Simulation summary

r2SCAN+rVV10 run on α-phase Al2O3(0001) surface after hydroxylation, with an areal density of bridging OH of 15.3 nm⁻², reaction O-H* + FeCp2 → O-Fe(C5H5)* + CpH (first ligand exchange), surface supercell of 1.37 nm² (remark: not checked against measurements) finished: adsorption energy prior to reaction, negative for binding = -0.77 eV, reaction energy from separated reactants to separated products = 1.69 eV, overall reaction energy at the best site found, separated reactants to separated products = 1.32 eV, reaction energy ΔE, separated reactants → adsorbed products (before desorption) = 1.35 eV, desorption energy of the gas-phase product = 0.34 eV